Calculated properties

Al(CH₃CH(CH₂)CH₃)2Cp adsorbed on the Al/Co-terminated CoAl(110) surface was studied in detailed balance with unit sticking on rev-vdW-DF2 (remark: this method missed its lab check on binding energies), where its log10(k_des/s⁻¹) at 200 °C equals -11.5, its log10(k_des/s⁻¹) at 300 °C equals -5.8 and its log10(k_des/s⁻¹) at 400 °C equals -1.9. Within detailed balance with unit sticking on r2SCAN+rVV10//rev-vdW-DF2, SiCl₃OCH(CH₃)₂* on Si-terminated C54-TiSi₂(111) (remark: the same calculation in rev-vdW-DF2 missed its lab check on binding energies) is found to have a log10(k_des/s⁻¹) at 200 °C of 11.8, a log10(k_des/s⁻¹) at 300 °C of 12.7 and a log10(k_des/s⁻¹) at 400 °C of 13.3. cyclo[C(CH₂CH₃)CH₂CH₂CH₂CH₂CH]* on Mo(111) was studied in detailed balance with unit sticking on rev-vdW-DF2 (remark: this method missed its lab check on binding energies), where its log10(k_des/s⁻¹) at 200 °C equals 2.5, its log10(k_des/s⁻¹) at 300 °C equals 5.3 and its log10(k_des/s⁻¹) at 400 °C equals 7.3. CO2 adsorbed on Al/Sc-terminated Al3Sc(111) was studied in detailed balance with unit sticking on r2SCAN+rVV10//rev-vdW-DF2 (remark: the same calculation in rev-vdW-DF2 missed its lab check on binding energies), where its log10(k_des/s⁻¹) at 200 °C equals 2.9, its log10(k_des/s⁻¹) at 300 °C equals 5.3 and its log10(k_des/s⁻¹) at 400 °C equals 7.0.